Computed values

Task: estimate the LAK on r²SCAN geometries result for an O atom (bonded to 2 In and 1 Ga; 2.82 Å from the defect) at an O vacancy (charge 0; the missing O was bonded to 1 In and 2 Ga; nearest metals Ga at 1.6 Å, In at 1.7 Å, Ga at 2.2 Å, Zn at 2.9 Å and In at 3.1 Å) in amorphous InGaZnO_x (In/Ga/Zn molar ratio 2/3/1) (remark: such values missed their lab check; a learned potential made the glass).
Answer: ¹⁷O C_Q 5.54 MHz

Q: What does rev-vdW-DF2//r²SCAN+rVV10 give for initially bare Si(100), with buckled dimers (p(2×2)), after adsorbing 6.8 N per nm² (1.18 nm² cell) (remark: a rebuilt layer, which a real surface needn't reach; r2SCAN+rVV10 missed its lab check on level shifts)?
A: The modification-induced vacuum level shift, measured against the potential deep inside the slab is 0.19 eV.

Task: estimate the DFT (PBEsol) result for the band of the symmetric Hf-F stretch of F bonded to two Hf (mixed with the Hf-F stretch of F bonded to Hf and Mo; one mode per cell) at the reacting site after the step MoF6 → MoF5* + F* on bare m-HfO2(-111) (simulation cell of 1.3 nm²) (remark: such values missed their lab check in r2SCAN+rVV10; other bonds also changed, which the equation doesn't show; the product may have lower forms; less sure, as it couples to atoms that were held).
Answer: harmonic vibrational wavenumber ν̃ 426 1/cm

Task: estimate the ωB97M-V//ωB97X-D3(BJ) result for gaseous ScCl2(NMe2) (name: dichloro(dimethylamido)scandium).
Answer: Sc-centred 3d character of the orbital holding the additional electron in the structurally relaxed anion 57 %, Sc-centred 4s character of the orbital holding the additional electron in the structurally relaxed anion 28 %, fraction of the excess-electron orbital not spanned by the occupied free-atom shells at the anion equilibrium geometry 14 % and excess-electron orbital RMS radius (optimised anion) 1.8 Å

Task: estimate the DD-PBE0 on HSE06 geometries result for Y on Al's site next to Zn on Al's site in α-Al2O3 in R-3c (charge +1, spin 1, about C1 symmetry, nucleus: O with 4 Al at 1.86 to 2.00 Å, 4.7 Å from the atom with the most spin).
Answer: isotropic hyperfine parameter a for ¹⁷O -5.79 MHz, axial component of the ¹⁷O hyperfine tensor, (A∥ − A_iso)/2 -5.50 MHz, C_Q(¹⁷O) 1.66 MHz and net unpaired spin inside the atomic Voronoi polyhedron 0.059 electrons

Q: What does r2SCAN meta-GGA give for a Zn atom (with a share of the trapped electrons; neighbours O at 1.98, 2.01 and 2.08 Å; nearest metal Ga at 2.50 Å; 1.42 Å from the defect) at an O vacancy with one H 2.4 Å away (charge -1; as H on metal; the missing O was bonded to 2 Ga and 1 Zn; the metals nearest to the vacant site are Zn at 1.4 Å, Ga at 1.4 Å, Ga at 2.0 Å, Zn at 3.4 Å and Zn at 3.7 Å) in a-InGaZnO4 (cooling rate 3 K/ps) (remark: such values missed their lab check; a learned potential made the glass; it may ionize in a larger cell; metals trap two of the electrons, and in HSE06 such forms are almost never as stable as charge +1)?
A: The ⁶⁷Zn quadrupolar coupling constant C_Q is -13.3 MHz and the quadrupolar asymmetry is 0.22.

Q: What does HSE06 hybrid DFT give for near-interface C interstitial in the nitrided SiO2/4H-SiC(11-20) stack (in a-SiO2 0.1 Å from interface 2, nearest neighbours 1 H + 1 N + 1 Si when q = +2, 1 O + 2 Si when q = -2) (remark: one site in one model; one charge is only metastable; includes a wider rearrangement of the stack; its rebonding leaves an atom further out short of a bond; the defect moves or rebonds away from this site; this method missed its lab check)?
A: The trap energy E_T − E_V for the 0/-1 transition, with E_V of 4H-SiC is 3.95 eV, the 0/-1 ionization level below the CBM of 4H-SiC is -0.82 eV, the E_t − E_v (0/-1), a-SiO2 is 6.55 eV and the E_CBM(a-SiO2) − ε(0/-1) is 0.92 eV.

Task: estimate the r²SCAN+rVV10 result for a Mo atom (in Cl2Mo; bonded to 2 Cl, and to 3 O of the surface) of the adsorbed product of the step O-H* + (O)2MoCl3* → (O)3MoCl2* + HCl (earlier: MoCl5 binds at O-H and loses Cl as HCl, then the grafted group loses Cl as HCl to another O-H) on amorphous SiO2 with 4.1 OH per nm² (coverage 0.69 per nm²) (remark: one small patch, and a learned potential made the glass; the surface is metastable, as it has a lower form; the product may have lower forms).
Answer: shortest Mo–Cl bond 2.24 Å, longest Mo–Cl bond length 2.27 Å, shortest adsorbate–surface Mo–O distance 1.82 Å, longest Mo–O(surf) bond length 2.07 Å and height h above the top non-H atom of the adsorbate-free slab 0.4 Å

Q: What does HSE06 on r²SCAN geometries give for Cd-doped AlSb (F-43m, 5.4×10²⁰ cm⁻³, 3.12% of Al sites substituted) (periodic dopant array, charge state q = 0, cell fixed to the undoped r2SCAN+rVV10 lattice, no SOC) (remark: not checked against measurements)?
A: The rms hole–impurity matrix element times supercell volume at momentum transfer 0.51 Å⁻¹, 0.21 eV from the band edge is 99 eV Å³.

Task: estimate the DFT (PBEsol) result for the band of the skeletal bend at N bonded to two C and two Ir (mixed with the antisymmetric Ir-N stretch of N bonded to two C and two Ir; skeletal bend at Ir bonded to 9 Ir and N; the lower in wavenumber of 2 such; one mode per cell) at the reacting site after the step SiMe3* → SiMe2* + Me* (earlier: SiMe3(NMe2) dissociates at its bond to NMe2) on clean (111) surface of iridium (simulation cell of 1.0 nm²) (remark: not checked against measurements; the product may have lower forms).
Answer: per-cell infrared absorption intensity for light polarized normal to the surface 0.0 km/mol

Task: estimate the r2SCAN meta-GGA result for Sr on the Ga site (SrGa) in beta-gallium sesquioxide in C2/m (on Ga bonded to 6 O at 2.00 Å on average, magnetization 2 μB per cell at charge +1 and 1 μB per cell at charge 0, not the lowest-energy form at charge 0) (remark: the same atoms are lower as another defect; one charge would lose its carrier to a band; such values missed their lab check).
Answer: effective mode energy in charge state +1, one-dimensional +1/0 configuration coordinate 26 meV, reorganization energy in charge state 0, from the optimized geometry of charge state +1 0.74 eV, S_HR in charge state 0, from the geometry of charge state +1 17, effective mode energy in charge state 0, one-dimensional +1/0 configuration coordinate 34 meV and spectral width of the emission at T = 0 K (e⁻ capture, initial q = +1) 0.44 eV

Task: estimate the r²SCAN with HSE06 band edges result for Co on the C site (CoC) in silicon carbodiimide nitride (Si2CN4) in Aea2 (growth conditions Δμ_Co = 0 eV and Δμ_C = 0 eV, measured from the elemental solids or gases) (remark: the host itself is unstable; the chemical potentials are unsure; not converged with the cell's size; an unsure finite-size correction; not checked against measurements).
Answer: formation energy (charge -3, Fermi level at VBM) 16.36 eV and formation energy (charge -4, Fermi level at VBM) 22.84 eV

Task: estimate the r²SCAN+rVV10 result for a freestanding (110)-oriented monoclinic Hf0.5Zr0.5O2 (P21/c) thin film with a thickness of 8 cation layers (Hf and Zr alternating plane by plane, 1 surface O swapped for 2 Cl apiece on each side of a cell of area 38 Å²) (remark: not checked against measurements).
Answer: mean bond length of Cl bound to 1 cation (at the face with the higher vacuum level) 2.38 Å, mean Bader charge of Cl bound to 1 cation (at the face with the higher vacuum level) -0.65 e, ⟨d_M–Cl⟩ for μ_2-Cl at the higher-E_vac surface 2.61 Å, average Bader charge of Cl bonded to 2 cations at the surface with the higher vacuum level -0.68 e, ⟨d_M–O⟩ for μ_3-O at the higher-E_vac surface 2.09 Å and average Bader charge of O bonded to 3 cations at the surface with the higher vacuum level -1.29 e

Q: What does optB88-vdW on rev-vdW-DF2 geometries give for an ordered monolayer of the thiol C4H10S (R-SH → RS* + ½ H2, R = butyl) on pristine NiAl(110) (4.33 molecules/nm², 1 per cell) (remark: not checked against measurements; noisy by about 0.05 eV)?
A: The φ (uncoated substrate) is 4.91 eV.

Q: What does r²SCAN-D4/SMD//B3LYP-D4 give for the aqueous H2O2 + Si(OH)3(OIn(OH)2(H2O)) reaction that gives In(OH)2(OOH)(H2O) + Si(OH)4 (undissociated solutes at 1 mol L⁻¹ in pure water, no explicit solvent molecules) (remark: checked against only a few measurements)?
A: The free-energy change ΔG from reactants to products at 25 °C is 20.7 kJ mol⁻¹.

Task: estimate the r²SCAN-D4//ωB97X-D3(BJ) result for an intermediate of the gas-phase protolysis Ti(N(CH3)2)3Cp + HI → Ti(N(CH3)2)2CpI + HN(CH3)2 (singlet, whose only reacting bonds are the old Ti-N and the new H-N) (remark: not checked against measurements).
Answer: ΔH(298 K) relative to separated reactants -105.1 kJ mol⁻¹